DFT results

Calculations on YScAl2N4 (space group Pmm2, no. 25) with DFT (PBE) yield a highest Gamma-point phonon wavenumber of the calculated cell of 684.9 cm^-1 and a harmonic mean of the directional hole effective masses of 0.422 m0.
With LAK, we obtain for the point defect V_Si (q = 0) (next to 1 Ge and 3 Si) in Si4Ge3Sn (space group P3m1, no. 156) (supercell of 32 atoms) a DOS near EF (about ±0.4 eV) of 0.151 states/eV per atom.
Calculations on Sr2CaAsBr3 (space group P4/mmm) with DFT (PBEsol) yield a longitudinal sound velocity vl (polycrystalline) of 3.995 km/s, a polycrystalline shear wave velocity of 2.332 km/s and a θD from the mean sound velocity of 242.1 K.
With DFT-LDA, we obtain for an ultrathin sheet of 3R-MoS2 (5 ML) a conduction-band effective mass of 0.72 m0.